Computed values

* CuYS2 (P3m1), temperature: 300: Boltzmann equation in PET-OMAD (on a structure that the potential relaxed and DFT didn't) mean phonon thermal conductivity κph at room temperature from the Peierls-Boltzmann equation with a learned interatomic potential 5.10 W/(m·K), κL along the highest-κL direction (BTE, MLIP, 300 K) 5.30 W/(m·K), min. principal κL (300 K, BTE, MLIP) 4.70 W/(m·K), max-to-min anisotropy ratio of the phonon thermal conductivity at room temperature from BTE calculations with a machine-learned force field 1.13, isotropic average of κl at room temperature in the absence of isotopic disorder (MLFF-based Boltzmann transport calculation) 5.10 W/(m·K), mode-averaged relative phonon linewidth ⟨Γ/ω⟩ (MLFF + BTE, 300 K) 2.3 %